When monoclinic Cu2NiZrO4 in No. 10 is calculated with HSE06, the highest spin moment of any atom is 1.738 μB.
We ran r2SCAN on cubic Sr2YFeO6 in No. 225 (remark: not the ground state) and found that its highest spin moment of any atom is 2.492 μB.
When monoclinic MnF2Cl2 in No. 13 (at 4.5 GPa) is calculated with vdW-DF2, the highest spin moment of any atom is 2.590 μB.
When orthorhombic FeAs2O in No. 26 is calculated with M08-HX, the highest spin moment of any atom is 3.663 μB.